First-principles data

compound	space group	case	theory	remark	result	experiment
Ni2Al3 intermetallic	I4/mmm	-	MEAM (force field)	-	volume 12.8 Å³ per atom	-
Ni2Sn3 intermetallic	P63/mmc	(0001) slab, t_film = 6.2 Å	PBEsol+DMFT	-	maximum long-time d-shell magnetic moment in the paramagnetic phase 0.045 μ_B; maximum instantaneous local moment of a d shell 0.955 μ_B; quasiparticle mass enhancement 1.148	-
Al2Cu2NiIrTi2	P-4m2	zinc replacing copper (site 1 of 2), 1/8 substitution	r²SCAN	-	a-axis lattice constant 4.234 Å; c 6.019 Å; mean dopant-site bond length (CN = 8) 2.600 Å; ΔV/V (per-atom volumes) 0.478 %	-
Pd3Ag5 intermetallic	Cmmm	-	HSE	-	D(E) averaged from about 0.4 eV below to about 0.4 eV above E_F 0.240 states/eV per atom	-
In8Te2Se3S3	-	neutral tellurium monovacancy (site 2 of 2) in a sheet, 32-atom simulation cell	HISS	doubtful	electron affinity χ 4.71 eV	-
AgCu4 intermetallic	I4/mmm	nickel replacing copper (next to 12 Cu), 1/20 substitution	DFT-LDA	-	D(E) averaged from about 0.4 eV below to about 0.4 eV above E_F 0.320 states/eV per atom	-
CsPb2F5	I4/mmm	(100) surface, 11.8 Å film	r²SCAN	doubtful: the cell's symmetry or starting geometry may have kept it from a lower structure	electron affinity χ 1.39 eV	-
CaRuRhAs2	I-4m2	-	GGA-PBEsol	-	D(E) averaged from about 0.2 eV below to about 0.2 eV above E_F 0.393 states/eV per atom; arithmetic mean of the Voigt and Reuss shear moduli 47.41 GPa; Hill-averaged Young's modulus 122.4 GPa; elastic stiffness c11 206.5 GPa; elastic stiffness c12 99.89 GPa; elastic stiffness c13 65.90 GPa	-
GaY4AsS2	P2/m	-	r²SCAN	-	a-axis lattice constant 7.044 Å; unit-cell parameter b 3.973 Å; c 7.046 Å	-
AlGeO3	P-31m	(10-10) surface, 4.2 Å film	HSE	-	surface energy per unit area 1.37 J m⁻²	-
WSnS4	Pmmn	-	HISS	-	D(E) averaged from about 0.4 eV below to about 0.4 eV above E_F 0.192 states/eV per atom	-
YScRuAg intermetallic	P4mm	(110) slab, t_film = 4.7 Å	r²SCAN	-	E_vac − E_F 3.40 eV	-
CaZnSbH	R-3m	(11-20) surface, 8.6 Å film	HSE	-	calculated band gap E_g 1.89 eV	-
strontium tin sulfide SrSnS2	Cm	barium replacing strontium, 12.5% Ba-doped	HSE	-	calculated largest energy gap near the Fermi level 0.981 eV; calculated energy gap between occupied and unoccupied states 0.981 eV	-
hafnium nickel phosphide HfNiP	P63/mmc	(11-20) slab, t_film = 5.5 Å	r²SCAN	-	E_vac − E_F 4.30 eV	-
magnesium scandium gold silicide MgScAu2Si2	P-6m2	(11-20) slab, t_film = 6.3 Å	r²SCAN	-	D(E) averaged from about 0.2 eV below to about 0.2 eV above E_F 0.260 states/eV per atom	-
PtSbAs	P21/c	-	HSE	-	calculated band gap E_g 0.00 eV	-
PtAgCu2 intermetallic	R-3m	(11-20) slab, t_film = 6.8 Å	BEEF-vdW	doubtful: it includes the strain energy of another functional's geometry	surface energy per unit area 1.35 J m⁻²	-
TiV3 intermetallic	Cmcm	(001) slab, t_film = 6.3 Å	MVS	-	D(E) averaged from about 0.2 eV below to about 0.2 eV above E_F 1.296 states/eV per atom	-
MnAu4Ag intermetallic	P4/mmm	-	BEEF-vdW	not the ground state	D(E) averaged from about 0.2 eV below to about 0.2 eV above E_F 0.367 states/eV per atom; spin polarisation of the electronic states near the Fermi level -23.23 %; largest single-site spin moment (m_max) 4.034 μ_B	-
HgCd2S2Se(010)	Imm2	t_film = 8.4 Å	HSE	-	calculated band gap E_g 1.86 eV	-
calcium palladium nitride Ca4PdN2	Cmcm	lanthanum replacing calcium (4-fold site), 1/16 substitution	r2SCAN+D3(BJ)-ATM	-	substitution energy E_sub -0.87 eV	-
KAgSiF6	P312	neutral O interstitial, 27-atom cell	BEEF-vdW	-	calculated largest energy gap near the Fermi level 2.671 eV; calculated energy gap between occupied and unoccupied states 0.000 eV	-
Cu2K2GeS4	P2/c	cesium replacing potassium (site 2 of 2), 1/8 substitution	HSE	-	calculated largest energy gap near the Fermi level 2.649 eV; calculated energy gap between occupied and unoccupied states 2.649 eV	undoped Cu2K2GeS4 (monoclinic): band gap 2.3 eV (single crystal)